First-principles data

With LDA, we obtain for rutile TiO$_{2}$–ZrO$_{2}$ with (101) superlattice ordering (stress-free stack of alternating 3- and 1-cation-plane slabs, P21/c, ideal rutile coordinate system, evaluated for one domain at 0 K and constant strain) (remark: the same calculation in r2SCAN+rVV10 missed its lab check; the rutile cell can't hold a distortion that may lower it; undoped rutile TiO2 comes out much too soft) a min. principal dielectric constant (static) of 105, a middle principal value of the diagonalised static permittivity tensor of 175 and a largest eigenvalue of the static dielectric tensor of 203.

Calculations on KNbO$_{3}$ with the perovskite structure ((110) orientation, film under +2% biaxial strain, in Cm, with pseudocubic a ≤ b, single domain, 0 K, constant-strain (clamped)) with r2SCAN+rVV10 with PBEsol's Born charges and ε∞ (remark: this method missed its lab check; functionals disagree over twofold along one direction; functionals give different space groups; the cell is polar, so this may be a frozen ferroelectric's response; one mode may be slightly unstable) yield a min. principal dielectric constant (static) of 17.7, a middle principal value of the diagonalised static permittivity tensor of 37.4 and a largest eigenvalue of the static dielectric tensor of 41.4.

Calculations on perovskite BaZrO3 with 2 Al for Zr and 1 O vacancy in 8 formula units (lowest arrangement found, stress-free, space group Amm2, pseudocubic axes a ≤ b ≤ c, single domain at 0 K and fixed strain) with r2SCAN+rVV10 with PBEsol's Born charges and ε∞ (remark: this method missed its lab check; its symmetry isn't settled) yield a min. principal dielectric constant (static) of 35.9, a middle principal value of the diagonalised static permittivity tensor of 36.1 and a largest eigenvalue of the static dielectric tensor of 43.7.

With r2SCAN+rVV10 with PBEsol's Born charges and ε∞, we obtain for perovskite CaTiO3 with 1 Ga for Ti and 1 Ta for Ti in 8 formula units (lowest arrangement found, stress-free, space group P1, pseudocubic axes a ≤ b ≤ c, single domain at 0 K and fixed strain) (remark: this method missed its lab check; functionals disagree over twofold along one direction; the cell is polar, so this may be a frozen ferroelectric's response; r2SCAN+rVV10 overestimates undoped CaTiO3's permittivity) a min. principal dielectric constant (static) of 88.5, a middle principal value of the diagonalised static permittivity tensor of 112 and a largest eigenvalue of the static dielectric tensor of 359.

With PBEsol, we obtain for perovskite SrZrO3 with 4 Hf for Zr in 8 formula units (one quasi-random cell, stress-free, space group P-1, pseudocubic axes a ≤ b ≤ c, single domain at 0 K and fixed strain) (remark: the same calculation in r2SCAN+rVV10 missed its lab check) a min. principal dielectric constant (static) of 31.2, a middle principal value of the diagonalised static permittivity tensor of 34.8 and a largest eigenvalue of the static dielectric tensor of 35.2.